interstitial Ag in amorphous MoN, relaxed from the largest voids, mean over sites by r2SCAN (remark: not checked against measurements; a learned potential made the glass) -> formation energy with μ_Ag = E(bulk Ag) 2.19 eV
TiAl₃ (titanium trialuminide) (I4/mmm, tetragonal), H interstitial, most stable site, H taken from H2 gas by PBEsol on rescaled r²SCAN geometries (remark: not checked against measurements) -> energy of solution ΔE_sol (ZPE not included) -0.04 eV, solution energy including r2SCAN zero-point energy 0.00 eV
Al₃Sc (scandium trialuminide) (Pm-3m, cubic), substitutional Mo on the Al site by PBEsol on r²SCAN geometries (remark: not checked against measurements) -> solution energy of Mo relative to bulk Mo and bulk Al 0.92 eV
hybrid organosilica glass (SiCOH) with CH₂ substituted for one in four bridging oxygens (simulation cell Si₃₂C₁₆O₄₈H₃₂), one NO molecule, at one cell's lowest site, centred 3.08 Å from the nearest atom of the undisturbed glass, closest contact N to O 2.88 Å by PBE0-D3(BJ) on r²SCAN+rVV10 geometries (remark: not checked against measurements; the glass is a bond-switching model; the search can miss sites where the gas takes an electron or reacts) -> solution energy E_sol (gas-phase reference, negative = bound) -0.25 eV
amorphous TiO2, one H2O molecule, at one cell's lowest site, centred 1.9 Å from the nearest atom of the undisturbed glass, closest contact H to O 1.45 Å by PBE0-D3(BJ) on r²SCAN+rVV10 geometries (remark: not checked against measurements; a learned potential made the glass; for the intact gas, which may also react with the glass) -> solution energy E_sol (gas-phase reference, negative = bound) -0.61 eV
interstitial Cu in amorphous Na₂Si₂O₅, charge 0, mean over cells' lowest sites by r²SCAN+rVV10 on r²SCAN geometries (remark: not checked against measurements; a learned potential made the glass; charge or spin leaves the guest in some cells) -> formation energy with μ_Cu = E(bulk Cu) 2.54 eV, solution energy referenced to the isolated Cu atom -1.59 eV
ordinary-density a-SiO₂ constructed with a bond-switching algorithm, one NH3 molecule, at one cell's lowest site, centred 2.28 Å from the nearest atom of the undisturbed glass, closest contact N to Si 2.03 Å by r²SCAN on r²SCAN+rVV10 geometries (remark: not checked against measurements; the glass is a bond-switching model) -> solution energy E_sol (gas-phase reference, negative = bound) -0.63 eV
ZrO₂ glass, one Ne atom, at one cell's lowest site, centred 2.37 Å from the nearest atom of the undisturbed glass, closest contact Ne to O 2.44 Å by r²SCAN on r²SCAN+rVV10 geometries (remark: not checked against measurements; a learned potential made the glass) -> solution energy E_sol (gas-phase reference, negative = bound) 0.38 eV
ZrC (Fm-3m), Ru on Zr's site, rich limits set by the pure elements or spontaneous vacancies, ignoring other compounds by optB86b-vdW on r²SCAN geometries (remark: not checked against measurements) -> solution energy of Ru under Zr-rich conditions, relative to bulk Ru 3.41 eV, solution energy of Ru under C-rich conditions, relative to bulk Ru 2.22 eV
excess Ru atom in a SiC:H dielectric with 42% H, charge -1, Fermi level at mid-gap, mean over cells' lowest sites by HSE06 on r²SCAN geometries (remark: not checked against measurements; the glass is a bond-switching model) -> solution energy referenced to the isolated Ru atom -3.76 eV
an extra Au atom in amorphous Ta50Si20N30, relaxed from the largest voids, mean over sites by RPBE on r²SCAN geometries (remark: not checked against measurements; a learned potential made the glass; the glass settled further at some sites) -> formation energy with μ_Au = E(bulk Au) 0.63 eV
Ni₂Si (dinickel silicide) (Pnma, orthorhombic), one O atom captured by the Ni monovacancy, the lowest of the inequivalent Ni sites, O next to 2 Si and 2 Ni, including the vacancy's formation, O taken from H2O with release of H2, removed Ni referred to the pure element by r²SCAN+rVV10 on rescaled r²SCAN geometries (remark: not checked against measurements) -> energy of solution ΔE_sol (ZPE not included) 2.60 eV, solution energy including r2SCAN zero-point energy 2.37 eV
an extra Ru atom in amorphous LaAlO3, charge +2, Fermi level at mid-gap, mean over cells' lowest sites by r²SCAN+rVV10 on r²SCAN geometries (remark: not checked against measurements; a learned potential made the glass) -> formation energy with μ_Ru = E(bulk Ru) 2.51 eV, solution energy referenced to the isolated Ru atom -4.16 eV
interstitial Ta in amorphous TaC, relaxed from the largest voids, mean over sites by r2SCAN (remark: not checked against measurements; a learned potential made the glass; the glass settled further at some sites) -> formation energy with μ_Ta = E(bulk Ta) -0.83 eV
Mo (molybdenum) (Im-3m, cubic), H interstitial, most stable site, H next to 4 Mo, H taken from H2 gas by RPBE on rescaled r²SCAN geometries -> energy of solution ΔE_sol (ZPE not included) 0.73 eV, solution energy including r2SCAN zero-point energy 0.85 eV
an extra La atom in hydrogenated amorphous silicon carbide (SiC:H) with 42% H, charge +2, Fermi level at mid-gap, mean over cells' lowest sites by PBEsol on r²SCAN geometries (remark: not checked against measurements; the glass is a bond-switching model; charge or spin leaves the guest in some cells) -> formation energy with μ_La = E(bulk La) 1.74 eV, solution energy referenced to the isolated La atom -3.00 eV
an extra Co atom in amorphous TiO2, charge +3, Fermi level at mid-gap, mean over cells' lowest sites by PBEsol on r²SCAN geometries (remark: not checked against measurements; a learned potential made the glass) -> formation energy with μ_Co = E(bulk Co) -0.49 eV, solution energy referenced to the isolated Co atom -6.32 eV
Zr (P63/mmc), Ti on Zr's site by r2SCAN (remark: not checked against measurements) -> heat of solution of Ti from bulk titanium 0.21 eV
WSi₂ (tungsten disilicide) (I4/mmm, tetragonal), substitutional La on the W site, rich limits set by the pure elements or spontaneous vacancies, ignoring other compounds by optB86b-vdW on r²SCAN geometries (remark: not checked against measurements; may not be converged with the cell's size) -> solution energy of La under W-rich conditions, relative to bulk La 5.52 eV, solution energy of La under Si-rich conditions, relative to bulk La 4.60 eV
interstitial Ir in amorphous W₃₆Si₁₄N₅₀, relaxed from the largest voids, mean over sites by RPBE on r²SCAN geometries (remark: not checked against measurements; a learned potential made the glass; the glass settled further at some sites) -> formation energy with μ_Ir = E(bulk Ir) 0.69 eV
W₂C (ditungsten carbide) (P-31m, trigonal), substitutional Cu on the W site, rich limits set by the pure elements or spontaneous vacancies, ignoring other compounds by RPBE on r²SCAN geometries (remark: not checked against measurements) -> solution energy of Cu under W-rich conditions, relative to bulk Cu 1.12 eV, solution energy of Cu under C-rich conditions, relative to bulk Cu 1.07 eV
interstitial Ru in amorphous Nb₂O₅, charge +4, Fermi level at mid-gap, mean over cells' lowest sites by r²SCAN+rVV10 on r²SCAN geometries (remark: not checked against measurements; a learned potential made the glass; the glass settled further in some cells) -> formation energy with μ_Ru = E(bulk Ru) -0.22 eV, solution energy referenced to the isolated Ru atom -6.89 eV
interstitial Pb in amorphous SiO₂, charge +2, Fermi level at mid-gap, mean over cells' lowest sites by r2SCAN (remark: not checked against measurements; a learned potential made the glass) -> formation energy with μ_Pb = E(bulk Pb) 2.19 eV, solution energy referenced to the isolated Pb atom -0.62 eV
Ni₃Si (trinickel silicide) (Pm-3m, cubic), one O atom captured by the Ni monovacancy, O next to 1 Si and 2 Ni, including the vacancy's formation, O taken from H2O with release of H2, removed Ni referred to the pure element by r2SCAN (remark: not checked against measurements) -> energy of solution ΔE_sol (ZPE not included) 3.62 eV, heat of solution with zero-point correction 3.39 eV